First-principles data

Ba2LuZrO6 (space group C2/m)
functional: MACE-MPA-0 (machine-learned potential)
lowest zone-center optical phonon frequency (negative if imaginary): -34.08 1/cm

Pt$_2$CuAl$_2$ (space group P3m1)
functional: GGA-PBEsol
lowest zone-center optical phonon frequency (negative if imaginary): 104.8 1/cm
phonon contribution to the basal-plane electrical resistivity at 300 K: 11.81 μΩ cm
c-axis electron-phonon resistivity at 300 K: 31.34 μΩ cm
EPC constant λ: 0.529
electron mean free path at 300 K: 7.192 nm